Relaxed structures from a DFT study of interstitial C near the interface of SiO2 on Si(001) (model 2)

They can include metastable forms and reference structures, such as a clean host or a free molecule. Learned potentials proposed many of the starting structures, and made any amorphous part.

A periodic cell (CH12O168Si334, charge -1, net moment 1 μB), relaxed in HSE06:
515
Lattice="12.1738 12.1738 0 -12.1738 12.1738 0 0.0833 -0.0539 29.9199" pbc="T T T"
H -0.074 8.161 0.077
H -0.067 20.334 0.067
Si -3.126 6.939 0.228
Si -3.121 19.11 0.22
Si -5.15 10.739 0.55
Si 7.034 10.74 0.554
Si 4.116 5.249 0.686
O -4.338 7.917 0.696
O 7.842 7.916 0.689
Si 4.105 17.425 0.686
Si -11.238 12.572 0.833
Si 0.932 12.572 0.844
O -3.571 5.562 0.947
O -3.565 17.735 0.942
Si -2.12 3.003 1.111
O 3.9 6.798 1.088
Si -1.029 7.744 1.115
Si -2.12 15.176 1.11
O 3.896 18.973 1.092
Si -1.024 19.919 1.106
Si 0.014 4.092 1.245
O -10.126 11.423 1.171
O 2.046 11.423 1.176
H -8.644 13.399 1.17
H 3.532 13.393 1.16
Si -7.257 13.926 1.247
Si 4.918 13.923 1.244
Si 0.013 16.267 1.237
Si -1.262 11.631 1.29
Si 10.914 11.632 1.281
O 2.991 9.095 1.906
O 2.99 21.272 1.908
Si -4.862 8.841 1.963
Si 7.318 8.838 1.959
Si -6.019 12.219 2.229
Si 6.156 12.217 2.229
Si 1.133 2.33 2.308
Si -3.438 4.586 2.255
Si 1.131 14.507 2.309
Si -3.434 16.762 2.252
Si 3.55 7.65 2.435
Si -7.427 15.93 2.384
Si 4.741 15.926 2.38
Si 3.547 19.826 2.438
Si -0.126 6.064 2.486
Si -1.178 9.643 2.492
Si -9.657 10.56 2.476
Si 2.518 10.557 2.477
Si -2.247 13.318 2.502
Si 9.924 13.315 2.497
Si -0.124 18.24 2.479
Si -1.178 21.818 2.483
Si -6.585 8.007 3.531
Si 5.595 8.006 3.527
Si -5.429 16.447 3.549
Si 6.737 16.442 3.548
Si -3.143 9.188 3.638
Si 9.034 9.186 3.635
Si -7.815 11.495 3.628
Si 4.361 11.491 3.629
Si 7.934 12.828 3.65
Si 2.96 3.002 3.685
Si 1.798 6.674 3.715
Si -4.239 12.831 3.651
Si 2.959 15.174 3.687
Si 1.795 18.849 3.715
Si -1.902 5.457 3.841
Si 0.642 10.214 3.848
Si -1.898 17.633 3.837
Si 0.637 22.39 3.843
Si -0.525 1.808 3.884
Si -0.522 13.986 3.889
Si -6.043 6.123 4.905
Si 6.139 6.128 4.907
Si -7.235 9.719 5.036
Si 4.947 9.715 5.036
Si -3.678 10.993 5.033
Si 8.494 10.99 5.032
Si -8.492 13.339 4.982
Si 3.682 13.335 4.982
Si 7.308 14.645 4.997
Si -4.858 14.653 4.998
Si 2.397 4.835 5.056
Si -2.534 7.351 5.058
Si 0.055 12.103 5.14
Si 2.393 17.009 5.055
Si -2.531 19.526 5.057
Si 0.047 24.276 5.139
Si -1.2 3.65 5.166
Si 1.233 8.423 5.186
Si -1.195 15.831 5.168
Si 1.223 20.599 5.182
Si 4.299 5.481 6.31
Si -6.681 14.01 6.35
Si 4.291 17.651 6.312
Si -4.318 6.698 6.409
Si -0.668 7.886 6.441
Si -9.072 9.096 6.418
Si 3.116 9.091 6.421
Si -5.467 10.362 6.416
Si 6.71 10.359 6.424
Si -1.832 11.539 6.413
Si 10.336 11.535 6.415
Si -10.278 12.736 6.421
Si 1.902 12.735 6.426
Si 5.488 14 6.357
Si -3.055 15.212 6.431
Si 9.112 15.198 6.427
Si -4.311 18.879 6.417
Si -0.671 20.059 6.446
Si 0.622 4.266 6.488
Si 0.623 16.445 6.494
Si -6.072 12.198 7.735
Si -7.281 15.84 7.715
Si 4.882 15.831 7.718
Si 3.68 19.443 7.749
Si 1.256 2.397 7.773
Si -3.674 4.863 7.758
Si -0.025 6.084 7.816
Si 3.702 7.267 7.758
Si -4.896 8.524 7.767
Si 7.291 8.53 7.783
Si -1.227 9.729 7.787
Si -9.697 10.924 7.784
Si 2.494 10.92 7.784
Si 6.097 12.187 7.75
Si -2.425 13.374 7.761
Si 9.737 13.364 7.767
Si 1.258 14.573 7.774
Si -3.662 17.05 7.772
Si -0.027 18.261 7.827
Si -1.235 21.9 7.793
Si -0.587 1.774 9.115
Si 3.079 3.044 9.107
Si -1.854 5.446 9.139
Si 1.844 6.711 9.113
Si -6.709 7.912 9.131
Si -3.065 9.113 9.113
Si 9.116 9.117 9.145
Si 0.631 10.339 9.12
Si -7.877 11.586 9.109
Si 4.299 11.574 9.137
Si -4.246 12.771 9.102
Si 7.921 12.759 9.12
Si -0.581 13.959 9.118
Si 3.072 15.213 9.121
Si -5.477 16.43 9.126
Si 6.689 16.418 9.12
Si 1.836 18.889 9.128
Si 0.613 22.51 9.129
Si 5.489 7.91 9.155
Si -1.846 17.634 9.166
Si 2.459 4.876 10.449
Si -1.226 3.593 10.455
Si -6.077 6.088 10.47
Si 6.136 6.093 10.504
Si -2.453 7.297 10.462
Si 1.238 8.529 10.493
Si -7.296 9.771 10.464
Si 4.891 9.756 10.5
Si 8.53 10.95 10.5
Si -3.641 10.951 10.459
Si 0.031 12.147 10.51
Si 12.181 12.141 10.524
Si -8.496 13.391 10.483
Si 3.667 13.383 10.503
Si -4.875 14.576 10.46
Si 7.283 14.565 10.47
Si -1.22 15.773 10.472
Si 2.444 17.047 10.462
Si -2.433 19.487 10.509
Si 1.225 20.71 10.511
Si 0.614 4.245 11.764
Si 4.29 5.484 11.814
Si -4.264 6.724 11.832
Si -0.631 7.913 11.806
Si -9.119 9.211 11.833
Si -5.471 10.386 11.805
Si -1.811 11.499 11.837
Si -3.048 15.128 11.814
Si 9.118 15.135 11.805
Si 0.608 16.425 11.798
Si 4.277 17.647 11.819
Si 3.057 9.179 11.853
Si 6.715 10.367 11.863
Si 10.345 11.522 11.898
Si -10.31 12.758 11.855
Si 1.857 12.766 11.891
Si -6.676 13.976 11.857
Si 5.481 13.975 11.879
Si -4.217 18.875 11.9
Si -0.619 20.11 11.876
Si 1.247 2.448 13.127
Si -3.669 4.82 13.074
Si -0.033 6.063 13.095
Si 3.713 7.338 13.138
Si 3.715 19.54 13.092
Si -4.804 8.62 13.162
Si 7.387 8.595 13.235
Si -1.204 9.692 13.245
Si -6.126 12.134 13.239
Si -2.476 13.288 13.183
Si 9.672 13.334 13.242
Si 1.232 14.634 13.177
Si -7.25 15.84 13.171
Si 4.878 15.826 13.206
Si -3.588 16.969 13.155
Si -0.03 18.239 13.152
Si 2.423 10.934 13.314
Si -9.729 10.971 13.313
Si 6.028 12.132 13.27
Si -1.188 21.909 13.329
Si 1.841 18.959 14.334
Si -0.588 1.817 14.441
Si -1.881 5.423 14.421
Si 1.815 6.73 14.35
Si -6.631 8.002 14.449
Si -0.624 13.965 14.436
Si 3.087 3.044 14.477
Si 5.548 7.96 14.515
Si -5.403 16.425 14.529
Si 6.742 16.462 14.516
Si -3.034 9.187 14.645
Si -4.298 12.665 14.587
Si 3.047 15.248 14.564
Si -1.797 17.522 14.567
Si 9.166 9.155 14.733
Si 0.575 10.29 14.671
Si -7.898 11.524 14.712
Si 4.244 11.494 14.722
Si 7.81 12.75 14.657
Si 0.617 22.573 14.73
Si 2.543 4.979 15.667
Si -5.718 6.276 15.74
Si 2.717 17.305 15.669
Si -1.227 3.611 15.769
Si -2.704 7.147 15.786
Si -4.814 14.574 15.84
Si -5.767 18.373 15.804
Si 1.176 8.345 15.928
Si -0.071 12.22 15.894
Si -8.534 13.459 15.935
Si -1.156 15.668 15.941
Si -2.688 19.251 15.89
Si 1.226 20.594 15.898
Si -0.04 0.173 16.005
Si 3.572 13.402 15.957
Si 7.269 14.68 15.95
Si -7.282 9.611 16.062
Si 4.86 9.582 16.097
Si -3.655 10.967 16.151
Si 8.473 11.002 16.152
O -4.217 6.696 16.375
O -4.251 18.82 16.419
Si 0.597 4.502 16.929
Si 4.42 18.367 16.913
Si 4.241 6.037 16.983
Si -0.666 7.314 17.08
C 0.206 15.686 17.12
Si -0.549 19.575 17.131
Si 10.083 12.462 17.237
Si -6.648 14.146 17.172
Si -2.896 14.718 17.182
Si 9.302 14.799 17.181
Si 3.263 20.458 17.219
Si 3.218 8.219 17.252
Si -2.019 12.457 17.262
Si 1.731 12.767 17.289
Si -10.402 13.121 17.325
Si 5.337 14.214 17.26
Si -5.418 9.957 17.515
Si 6.718 10.031 17.543
Si 1.267 17.05 17.481
O -0.053 5.877 17.568
O 0.33 18.369 17.795
H 2.095 11.507 17.999
O -6.894 15.5 18.039
O 4.67 15.426 18.12
H -10.039 11.997 18.223
O -6.191 13.018 18.237
O 5.941 13.143 18.321
Si 0.349 14.355 18.262
O -0.87 20.569 18.37
Si 1.452 3.039 18.5
O -0.863 8.115 18.47
O -3.037 3.401 18.645
Si 4.005 16.838 18.576
Si 4.267 4.419 18.661
O -3.137 15.463 18.653
O 2.372 16.79 18.708
O 3.02 20.704 18.836
O 2.986 8.487 18.863
O 2.878 3.655 19.019
Si -6.167 11.603 18.997
Si 5.99 11.694 19.024
O -2.31 10.15 19.202
Si -4.904 8.371 19.326
Si 7.291 8.44 19.319
O 9.784 10.243 19.324
O -3.334 20.046 19.302
O -3.351 7.821 19.395
Si -1.687 11.632 19.401
Si 10.451 11.71 19.419
O -5.925 7.1 19.498
O 6.259 7.179 19.494
Si -1.949 8.627 19.525
Si -1.958 20.886 19.493
O -7.657 11.374 19.608
O 4.516 11.406 19.638
O 0.479 2.962 19.794
O 0.545 14.877 19.816
O -0.139 11.593 19.929
O -0.147 23.878 19.852
O 4.903 4.959 20.046
O 4.686 17.178 20.013
O -5.129 11.694 20.24
O 7.058 11.766 20.246
Si 8.902 15.434 20.242
Si -3.289 15.347 20.259
Si 2.92 20.521 20.442
Si 2.934 8.314 20.471
H -5.113 9.197 20.537
O 7.869 14.228 20.512
Si 5.393 6.382 20.626
H 7.141 9.24 20.555
O -2.545 12.252 20.631
O -4.303 14.144 20.612
Si 5.314 18.536 20.617
O 9.641 12.38 20.652
O -9.868 12.229 20.785
O 2.294 12.192 20.819
O 1.442 7.895 20.935
Si -8.55 11.285 20.944
O -1.852 15.056 20.932
O 1.427 20.075 20.872
O -1.219 20.745 20.906
O -1.859 2.958 20.958
O -3.942 4.542 20.979
O 4.071 7.262 20.975
O -1.207 8.605 20.95
Si 3.624 11.272 20.971
Si -4.069 12.607 21.036
Si 8.1 12.716 21.022
O -3.927 16.656 20.984
O 4.07 19.511 20.989
Si -0.28 2.779 21.197
O 3.235 9.727 21.17
O -9.005 9.763 21.161
Si -11.443 12.124 21.159
Si 0.727 12.068 21.221
Si -0.277 14.85 21.199
Si 0.021 7.883 21.707
Si 0.021 20.046 21.665
O 0.146 1.328 21.755
O -0.442 6.342 21.8
O -0.429 18.506 21.787
O 0.095 13.414 21.854
O 6.217 18.101 21.901
O -5.854 18.177 21.91
O -7.657 11.709 22.214
O 4.513 11.695 22.245
O 0.138 3.84 22.323
O 0.15 15.983 22.255
Si -4.838 16.963 22.297
Si 7.301 16.955 22.295
O 0.621 23.175 22.286
O 0.687 10.941 22.353
H -4.244 12.406 22.477
H 7.913 12.572 22.467
O -5.618 15.611 22.757
O 6.586 15.564 22.75
Si -0.154 17.409 22.921
Si -0.179 5.274 22.964
O 0.106 20.798 23.11
O 0.094 8.594 23.172
Si 0.039 22.362 23.53
O -3.977 5.231 23.578
Si 0.051 10.16 23.588
O -3.935 17.387 23.582
O -7.204 13.73 23.736
O 1.14 17.912 23.725
O 1.114 5.781 23.763
O -1.455 10.713 23.824
O 10.702 10.715 23.797
Si -7.581 12.167 23.752
Si 4.58 12.162 23.779
O 4.957 13.725 23.756
O -1.405 5.292 23.998
O -1.365 17.424 23.978
Si -6.079 14.816 24.088
Si 6.096 14.801 24.092
O -9.024 11.904 24.43
O 3.136 11.895 24.456
Si -2.794 4.796 24.604
O -6.458 11.376 24.588
O 5.704 11.377 24.619
Si -2.753 16.95 24.604
O -2.669 3.184 24.733
O -2.638 15.339 24.748
O -3.97 10.606 24.793
O 8.197 10.622 24.785
O -4.859 14.041 24.835
O 0.971 22.63 24.834
O 0.97 10.425 24.903
O 7.306 14.024 24.853
O 3.209 5.22 25.046
O 5.585 6.342 24.967
O -5.866 8.864 24.969
O 6.312 8.865 24.97
Si -2.454 11.077 25.04
Si 9.716 11.088 25.022
O 3.213 17.389 25.046
O 5.586 18.519 24.966
O -6.732 15.9 25.081
O 5.456 15.909 25.065
Si 1.627 5.4 25.226
O -2.537 12.695 25.222
O 9.645 12.707 25.203
Si 1.628 17.561 25.204
Si -5.46 10.378 25.347
Si 6.715 10.379 25.356
Si -3.356 14.077 25.447
Si 8.817 14.083 25.442
Si 4.721 5.087 25.508
Si -9.802 10.964 25.477
Si 2.378 10.951 25.515
Si 4.725 17.26 25.503
O 0.96 16.141 25.647
O 0.955 3.978 25.656
Si -6.151 7.589 25.896
Si 6.036 7.585 25.893
O -8.878 9.704 25.893
O 3.318 9.699 25.918
O -3.008 5.469 26.067
O -2.971 17.631 26.065
O 1.26 6.618 26.23
O 10.299 10.196 26.236
O 1.244 18.789 26.194
O -1.876 10.184 26.255
O -9.284 14.606 26.58
O 2.899 14.603 26.573
O -4.802 19.399 26.724
Si 1.365 2.905 26.804
O -4.829 7.233 26.751
Si 1.373 15.072 26.796
O 0.43 1.56 26.862
O -7.347 7.895 26.935
O 4.853 7.891 26.95
O -10.065 11.747 26.862
O 2.125 11.736 26.901
O 0.442 13.723 26.859
O -5.538 10.548 26.975
O 6.653 10.537 26.985
O -3.409 14.371 27.033
O 8.783 14.378 27.028
O 4.728 5.141 27.123
O 4.731 17.311 27.118
H -8.563 14.811 27.18
H 3.615 14.806 27.179
Si -3.919 6.016 27.287
Si -8.465 8.99 27.291
Si 3.733 8.981 27.313
Si -3.899 18.182 27.273
O -0.159 8.505 27.529
O -0.175 20.674 27.501
Si 1.083 7.43 27.618
Si -1.055 9.873 27.599
Si 1.067 19.598 27.586
Si -1.061 22.048 27.581
Si -11.285 12.395 27.686
Si 0.893 12.393 27.7
O -4.875 16.972 27.756
O 7.295 16.97 27.772
O -0.181 11.206 27.885
O 2.401 20.461 27.926
O -0.18 23.376 27.873
O 2.424 8.284 27.953
O -6.752 15.078 28.099
O 5.415 15.075 28.1
O 1.16 3.689 28.185
O 1.167 15.855 28.177
Si -6.406 16.668 28.158
Si 5.761 16.665 28.161
O -7.769 10.035 28.328
O 4.426 10.027 28.349
O 5.487 12.449 28.293
O -6.701 12.454 28.294
Si -6.36 10.858 28.364
Si 5.832 10.854 28.373
O -3.05 6.58 28.538
O -2.885 12.321 28.534
O 9.29 12.326 28.53
Si 8.873 13.888 28.548
O -3.042 18.749 28.532
Si -3.307 13.881 28.552
O 0.898 18.445 28.728
O 0.91 6.277 28.76
O -2.175 9.781 28.788
O -2.18 21.959 28.771
Si -6.327 13.834 29.059
Si 5.852 13.832 29.057
O -10.896 12.887 29.181
O 1.271 12.896 29.194
Si 1.306 4.791 29.332
O -4.733 13.967 29.299
O 7.445 13.978 29.291
Si 1.298 16.966 29.318
O -2.319 2.65 29.423
O -2.325 14.82 29.423
Si -2.783 11.086 29.614
Si 9.395 11.088 29.606
O -6.69 17.288 29.612
O 5.473 17.286 29.613
O 2.869 4.741 29.801
O 2.858 16.927 29.797
